{"formula": "missing O atom near the interface of amorphous ZrO2 with amorphous Al2O3", "case": "depth in a-Al2O3 = 1.9 Å, relative to interface 1", "xc": "TASK", "remark": "one site in one model; includes a wider rearrangement of the stack; a lower structure may be missing; the same calculation in HSE06 missed its lab check", "E(+2/0) − E_V, with E_V of amorphous ZrO2 [eV]": 4.03}